With rev-vdW-DF2, we obtain for hydrogen adatom on free-standing single-layer 1T-HfSe$_2$ (remark: depends on the cell's size; the same atoms are lower as another defect; one charge is never the lowest in HSE06 (negative U); such values missed their lab check) a charge-state transition level (0/-) referenced to the VBM of 0.65 eV, a charge-state transition level (0/-) under the CBM of -0.08 eV and a (0/-1) charge transition level relative to the vacuum level of -5.05 eV.
With ωB97X-D3(BJ), we obtain for gaseous SiH(NHtBu)2 (name: bis(tert-butylamido)hydridosilicon) a zero-point energy of 7.819 eV.
With ωB97M-V/SMD//B3LYP-D4 with 12 explicit outer waters plus a DLPNO-CCSD(T) correction found without them, we obtain for the aqueous equilibrium [WO3(OH)]⁻ + C6H6O2 ⇌ [WO2(C6H4O2)(OH)(H2O)]⁻ (ligand, in any protonation state: catecholate) (remark: not checked against measurements, and ωB97M-V/SMD's mean absolute error on binding constants is 1.8 log units) a log10(K$_{eq}$) at T = 25 °C of 6.7.
With RPBE//rev-vdW-DF2, we obtain for H loss from adsorbed COH to give CO* and H* on β-Mo$_2$N(001) with Mo/N termination a forward activation barrier from the adsorbed reactant of 0.93 eV.
Calculations on the reaction Al(dmap)I* → Al(dmap)* + I* on Al/Ni-terminated NiAl(110) (dmap: 1-dimethylamino-2-propoxide) with r2SCAN+rVV10//rev-vdW-DF2 (remark: the same calculation in rev-vdW-DF2 missed its lab check) yield a forward activation barrier from the adsorbed reactant of 0.35 eV.
Calculations on an O atom (bonded to 2 In and 2 Zn; to 2 In and 1 Zn without the defect; 2.94 Å from the defect) at interstitial H (charge +1; as a hydroxyl; nearest metals Zn at 2.5 Å, Zn at 2.5 Å, Zn at 2.6 Å, Zn at 2.6 Å and Zn at 2.6 Å) in amorphous In-Zn oxide (In:Zn = 1:3) with LAK on r2SCAN geometries (remark: such values missed their lab check; a learned potential made the glass; includes a lasting rearrangement of the glass; the sign means little, as η is near 1) yield a ¹⁷O quadrupolar coupling constant C_Q of -3.11 MHz.
With r2SCAN meta-GGA, we obtain for the O-doped Σ7(111) twist grain boundary in fcc Cu (most stable interstitial site, one solute atom per 1.16 nm²) (remark: this method missed its lab check) a segregation energy from interstitial solution in bulk copper (negative when the solute is bound) of -0.79 eV.
Calculations on an In atom (bonded to 5 O at 2.10 to 2.21 Å) in a-InGaZnO (In:Ga:Zn = 5:1:3) (defect-free, quenched sample 2) with r2SCAN with semicore states (remark: such values missed their lab check, which had only other elements; a learned potential made the glass) yield a quadrupole coupling constant C_Q of ¹¹⁵In of -199 MHz.
With r2SCAN+rVV10, we obtain for the reaction As2(g) → As2* (adsorption of a growth species) on H-terminated GaP(001)-(2×2) (one H on each dimer, 1.18 nm² cell) (remark: not checked against measurements) an adsorption energy (negative if bound) of -0.65 eV.
With rev-vdW-DF2//r2SCAN+rVV10, we obtain for tetraisopropoxohafnium adsorbed on Ru (0001), bare (1.57 nm² cell) (remark: this method missed its lab check on desorption) an E$_{ads}$ of the molecule (negative = bound) of -2.71 eV.
Calculations on Nb on Ga's site in β-Ga2O3 (C2/m) (on the 4i site with 6 O neighbours at a mean 2.00 Å) with r2SCAN meta-GGA (remark: a lower state may be missing; the spin is unsure) yield an unpaired electron count at charge +2 of 0.0, an unpaired electron count at charge +1 of 1 and a Nb local moment for q = +1 (PAW sphere) of 0.78 μ_B.
Calculations on the reaction O-[C3H9Si]* + MoCl5 → O-MoCl4* + [C3H9Si]Cl at a full inhibitor layer of (dimethylamino)trimethylsilane (bound by SiMe3(NMe2) + H* → SiC3H9* + C2H7N; 3.9 per nm²), less one molecule per cell, on a-Ta$_2$O$_5$ (4.7 OH/nm²) (1.27 nm² cell, gas at 10 Pa) with transition-state theory on HSE06-D3(BJ)//r2SCAN+rVV10 (remark: not checked against measurements; one patch of a glass that a learned potential made; the slab has a lower form; with estimated vibrations) yield a log10 of the surface reaction rate constant relative to the adsorbed state, k in s⁻¹, T = 400 °C of -7.6.